At the r2SCAN+rVV10 level, monoclinic C14H14N4O3S (space group P21, no. 4) shows a number of 2p electrons per nitrogen atom in filled states of 3.6, a band center ε_2p − E_VBM of occupied N states of -6.25 eV, a number of 3p electrons per sulfur atom in filled states of 4.4 and a band center ε_3p − E_VBM of occupied S states of -1.05 eV.
According to r2SCAN, triclinic InKAs2O7 (space group P-1, no. 2) has a number of 3p electrons per potassium atom in filled states of 6.0, a band center ε_3p − E_VBM of occupied K states of -10.72 eV, a number of 5s electrons per indium atom in filled states of 0.5, a band center ε_5s − E_VBM of occupied In states of -5.29 eV, a number of 5p electrons per indium atom in filled states of 0.7 and a band center ε_5p − E_VBM of occupied In states of -3.64 eV.
According to r2SCAN, Ca3RhAl3Si2 (space group P-62m) has a number of 4d electrons per rhodium atom in filled states of 8.6, an occupied Rh 4d band centre relative to EF of -2.16 eV, a number of 3p electrons per aluminum atom in filled states of 2.4, an occupied Al 3p band centre relative to EF of -2.96 eV, a number of 3p electrons per silicon atom in filled states of 3.6 and an occupied Si 3p band centre relative to EF of -2.06 eV.
According to r2SCAN, hexagonal Tb-Ni-Ga compound TbNi3Ga2 (space group P6/mmm, no. 191) has a number of 4p electrons per gallium atom in filled states of 2.4 and an occupied Ga 4p band centre relative to EF of -3.75 eV.
According to r2SCAN, Sr2Ni2Ir (space group Immm) has a number of 3d electrons per nickel atom in filled states of 9.0, an occupied Ni 3d band centre relative to EF of -1.60 eV, a number of 5d electrons per iridium atom in filled states of 8.5 and an occupied Ir 5d band centre relative to EF of -2.46 eV.
At the r2SCAN level, rhombohedral Sr-Pd-Pt-Ga compound SrPdPt2Ga4 (space group R-3m, no. 166) shows a number of 4d electrons per palladium atom in filled states of 9.3, an occupied Pd 4d band centre relative to EF of -3.81 eV, a number of 5d electrons per platinum atom in filled states of 9.0, an occupied Pt 5d band centre relative to EF of -3.76 eV, a number of 4s electrons per gallium atom in filled states of 1.2 and an occupied Ga 4s band centre relative to EF of -6.68 eV.
According to r2SCAN+rVV10, tetragonal barium scandium phosphide (BaScP) (space group P4/nmm, no. 129) has a number of 5p electrons per barium atom in filled states of 6.0, an occupied Ba 5p band centre relative to EF of -14.39 eV, a number of 3d electrons per scandium atom in filled states of 2.0, an occupied Sc 3d band centre relative to EF of -1.95 eV, a number of 3p electrons per phosphorus atom in filled states of 4.4 and an occupied P 3p band centre relative to EF of -3.15 eV.
At the r2SCAN level, rhombohedral La-Mg-Ag-Al compound LaMgAg4Al2 (space group R-3m, no. 166) shows a number of 5d electrons per lanthanum atom in filled states of 2.2, an occupied La 5d band centre relative to EF of -1.73 eV, a number of 4f electrons per lanthanum atom in filled states of 0.1, an occupied La 4f band centre relative to EF of -1.86 eV, a number of 4d electrons per silver atom in filled states of 9.8 and an occupied Ag 4d band centre relative to EF of -5.42 eV.